compound & space group & method & result \\
\hline
Au2 Bi1 Y2 & P42/mnm & a learned potential, at 300 K with vibrations, on a structure that the potential relaxed and DFT didn't & volume at 300 K from a machine-learned potential including vibrational effects 23.79 A^3/atom \\
Mo1 Te4 W1 & P-6m2 & r2SCAN meta-GGA & clamped-ion permittivity ε_∞ computed with the r2SCAN functional 16.66 \\